Formula & Case & Theory & Remark & Result \\
\hline
the Σ5 (210)[001] symmetric tilt grain boundary in bcc Ta & - & LAK + Landauer transport & the same calculation in r2SCAN missed its lab check; may include another fault beside the boundary; may depend on the cell's size & area-specific resistance 1.37 fΩ m²; electron reflection coefficient R (mean) 69.4 %; areal Landauer conductance 0.5075 ×10¹⁵ S/m² \\
CsCl-structure RhAl(110) / 7-plane Ta-terminated rock-salt TaN(111) / CsCl-structure RhAl(110) & listed from the bottom up, matched at 8:12:8 surface cells, strained by up to 2.9%, each crystal's close-packed rows turned from the last one's by 7° then 7° & PBEsol + Landauer transport & the same calculation in r2SCAN missed its lab check on sharp joins of pure metals; an idealized interface; a layer is distorted or partly rebuilt & area-specific resistance 11.5 fΩ m²; electron reflection coefficient R (mean) 82.5 %; areal Landauer conductance 0.07183 ×10¹⁵ S/m² \\
asymmetric 51.7° grain boundary (6 -8 5)/(2 0 -1) (Σ25) in fcc Rh & - & LAK + Landauer transport & the same calculation in r2SCAN missed its lab check & area-specific resistance 0.420 fΩ m²; electron reflection coefficient R (mean), (6 -8 5) side incidence 48.1 %; electron reflection coefficient R (mean), (2 0 -1) side incidence 50.5 %; areal Landauer conductance 1.173 ×10¹⁵ S/m² \\
the L12 Al3Sc(111) / 7 atomic planes of N-terminated rock-salt TaN(111) / L12 Al3Sc(111) junction & listed from the bottom up, matched at 4:13:4 surface cells, strained by up to 2.1%, each crystal's close-packed rows turned from the last one's by 14° then 14°, the two leads aligned & r2SCAN + Landauer transport & this method missed its lab check on sharp joins of pure metals; an idealized interface & area-specific resistance 11.0 fΩ m²; electron reflection coefficient R (mean) 85.5 %; areal Landauer conductance 0.07791 ×10¹⁵ S/m² \\
fcc Cu(111) / 3 atomic planes of Ta-terminated WC-type TaN(0001) / fcc Cu(111) junction & listed from the bottom up, matched at 4:3:4 surface cells, strained by up to 0.4%, each crystal's close-packed rows turned from the last one's by 30° then 30°, the two leads twinned & LAK + Landauer transport & the same calculation in r2SCAN missed its lab check on sharp joins of pure metals; an idealized interface & area-specific resistance 2.14 fΩ m²; electron reflection coefficient R (mean) 70.5 %; areal Landauer conductance 0.3298 ×10¹⁵ S/m² \\
the Σ59 (553)[1-10] symmetric tilt grain boundary in CsCl-type RhAl & - & LAK + Landauer transport & the same calculation in r2SCAN missed its lab check on pure metals' clean boundaries & area-specific resistance 4.21 fΩ m²; electron reflection coefficient R (mean) 63.1 %; areal Landauer conductance 0.1498 ×10¹⁵ S/m² \\
Σ75 (7-51)[11-2] symmetric tilt grain boundary in CsCl-type IrAl & - & PBEsol + SOC + Landauer transport & the same calculation in r2SCAN missed its lab check on pure metals' clean boundaries; may not be converged & area-specific resistance 7.60 fΩ m²; electron reflection coefficient R (mean) 70.0 %; areal Landauer conductance 0.09218 ×10¹⁵ S/m² \\
L12-Al$_3$Sc(111)/C (11.5 nm⁻²)/L12-Al$_3$Sc(111) stack & listed from the bottom up, close-packed rows parallel, the two leads aligned & r2SCAN + Landauer transport & this method missed its lab check on sharp joins of pure metals; an idealized interface & area-specific resistance 2.96 fΩ m²; electron reflection coefficient R (mean) 61.5 %; areal Landauer conductance 0.2079 ×10¹⁵ S/m² \\
(210) twin interface in C54-phase TiSi$_2$ & with a the shortest axis and c the longest & LAK + Landauer transport & the same calculation in r2SCAN missed its lab check on pure metals' clean boundaries & area-specific resistance 2.21 fΩ m²; electron reflection coefficient R (mean) 59.7 %; areal Landauer conductance 0.2696 ×10¹⁵ S/m² \\
Σ13 (52-70)[0001] symmetric tilt grain boundary in hcp Ru & - & r2SCAN + Landauer transport & this method missed its lab check & area-specific resistance 0.701 fΩ m²; electron reflection coefficient R (mean) 50.6 %; areal Landauer conductance 0.7215 ×10¹⁵ S/m² \\
the B20 CoSi(001) / 15.6 O atoms per nm² / B20 CoSi(001) junction & listed from the bottom up, close-packed rows parallel & r2SCAN + Landauer transport & this method missed its lab check on sharp joins of pure metals; an idealized interface; sensitive to the cell, as the crystal has few channels; a lower structure may exist & area-specific resistance 353 fΩ m²; electron reflection coefficient R (mean) 95.9 %; areal Landauer conductance 0.002715 ×10¹⁵ S/m² \\
the fcc Ir(111) / 4 atomic planes of bcc W(110) / fcc Ir(111) junction & listed from the bottom up, matched at 15:14:15 surface cells, strained by up to 1.8%, each crystal's close-packed rows turned from the last one's by 11° then 11°, the two leads aligned & LAK + Landauer transport & the same calculation in r2SCAN missed its lab check on sharp joins of pure metals; an idealized interface & area-specific resistance 2.24 fΩ m²; electron reflection coefficient R (mean) 80.5 %; areal Landauer conductance 0.3591 ×10¹⁵ S/m² \\